Q: What does DFT (r2SCAN) give for Ca3Mg2In (#65)?
A: The nearest neighbours (Ca–In) is 3.31 Å and the nearest neighbours (Ca–Mg) is 3.39 Å.

Task: estimate the r2SCAN+rVV10 result for CsBiCl14 (#1).
Answer: nearest neighbours (Cl–Cl) 2.02 Å, nearest neighbours (Bi–Cl) 2.47 Å and nearest neighbours (Cs–Cl) 3.47 Å